We ran DFT (r2SCAN) on CuSbTe [P2_13, cubic] and found that its wavelength at the reflectance minimum is 630 nm and its dip reflectance is 55 %.

We ran DFT (r2SCAN) on Ti4RhIr2 [R-3m, rhombohedral] and found that its wavelength at the reflectance minimum is 520 nm and its dip reflectance is 47 %.

We ran DFT (r2SCAN) on Ti3Rh5 [Cmmm] and found that its wavelength at the reflectance minimum is 610 nm and its dip reflectance is 56 %.

We ran DFT (r2SCAN) on V6CoPd [Pm-3, cubic] and found that its wavelength at the reflectance minimum is 390 nm and its dip reflectance is 55 %.